Computed values

Be2Zn3SSe4 (I-4m2)
functional: PET-MAD-S 1.6 (machine-learned potential)
Hill-averaged shear modulus GH: 39.67 GPa
Young's modulus E in the Hill approximation: 99.93 GPa
C11: 127.0 GPa
C12: 26.87 GPa
C13: 52.16 GPa
C33: 107.1 GPa